Computed values

r2SCAN+rVV10 run on rock salt GaN with Mg on 16.7% of the cation sites and Sn on 16.7% of the cation sites, stress-free, one quasi-random Ga32Mg8Sn8N48 cell finished: mean net Bader charge of Ga = 1.73 e, mean net Bader charge of Sn = 2.22 e, mean net Bader charge of Mg = 1.72 e, mean net Bader charge of N = -1.81 e
r2SCAN+rVV10 run on zinc blende GaN with Mg on 25% of the cation sites and Mo on 8.33% of the cation sites, stress-free, one quasi-random Ga32Mg12Mo4N48 cell finished: mean net Bader charge of Ga = 1.63 e, mean net Bader charge of Mg = 1.69 e, mean net Bader charge of Mo = 2.25 e, mean net Bader charge of N = -1.70 e
r2SCAN+rVV10 run on ZrO2 + 6.25 at.% Ga (cation basis), orthorhombic Pbca, antipolar, with 1.56% of O sites empty to balance the dopant charge, clamped to the polar phase's (111) plane at -2% biaxial strain, in its own lowest orientation, one quasi-random Zr30Ga2O63 cell finished: mean net Bader charge of Ga = 2.01 e, mean net Bader charge of Zr = 2.68 e, mean net Bader charge of O = -1.34 e